With PBEsol, we obtain for VIn$_{3}$O$_{6}$ (R3) (alternating spin-up and spin-down (10-11) planes) a largest local spin magnetic moment μ$_{spin}$ of 1.659 μB and a ΔE with respect to the FM-initialized state of 34.85 meV per V atom.

Calculations on Ti$_{2}$NbVO$_{8}$ (P2/m) (+1.5% (001) biaxial strain, out-of-plane dimension fixed) with r²SCAN yield a largest local spin magnetic moment μ$_{spin}$ of 1.766 μB, a total energy per atom referenced to zero strain of 8.602 meV/atom and a direction-averaged in-plane stress σ$_{ip}$ (positive for tension) of 5.914 GPa.

With r²SCAN, we obtain for MnCr6Ga6 (Immm) a largest local spin magnetic moment μ$_{spin}$ of 3.934 μB.

Calculations on Cs$_{2}$VI$_{5}$Br (I4mm) with HSE06 yield a largest local spin magnetic moment μ$_{spin}$ of 1.170 μB.

Calculations on BaVS3 (Pm-3m) (at 2 GPa) with rev-vdW-DF2 (remark: doubtful) yield a largest local spin magnetic moment μ$_{spin}$ of 0.260 μB.

Calculations on calcite-type FeBO$_{3}$ (R-3c) with LDA yield a largest local spin magnetic moment μ$_{spin}$ of 4.007 μB. In the lab, it shows an ordered moment of 4.7 μB (for Fe, 77 K).

With CAM-B3LYP, we obtain for CrHfF6 (I4/mmm) (at 9 GPa) a largest local spin magnetic moment μ$_{spin}$ of 3.723 μB.

Calculations on MnNiTe2O8 (P-3m1) with rev-vdW-DF2+U+SOC yield a largest local spin magnetic moment μ$_{spin}$ of 3.131 μB and a largest single-atom μ$_{orb}$ (magnitude) of 0.034 μB.

With LDA (VWN), we obtain for CoCrRhSe4 (Cm) (spins parallel) a largest local spin magnetic moment μ$_{spin}$ of 2.180 μB.

Calculations on HfVBr$_{6}$ (P-31m) (spin-parallel state) with rev-vdW-DF2+SOC yield a largest local spin magnetic moment μ$_{spin}$ of 2.449 μB and a largest single-atom μ$_{orb}$ (magnitude) of 0.016 μB.

Calculations on C$_{2}$CuN$_{2}$Se$_{2}$ (P2$_{1}$/c) (using the C$_{2}$HgN$_{2}$Se$_{2}$ cell parameters) with HSE06+D3(BJ) yield a largest local spin magnetic moment μ$_{spin}$ of 0.355 μB.

Calculations on Cs$_{2}$LiMnCl$_{6}$ (Fm-3m) with PBEsol+SOC yield a largest local spin magnetic moment μ$_{spin}$ of 3.715 μB and a largest single-atom μ$_{orb}$ (magnitude) of 0.001 μB.